First-principles data

- Ni-decorated Σ13(431)/[-111] STGB in bcc-Mo, 0.99 solute atoms per nm²: RPBE (remark: the same calculation in r2SCAN missed its lab check) segregation energy from its most stable site in bulk Mo (negative if bound) (most stable site) -0.90 eV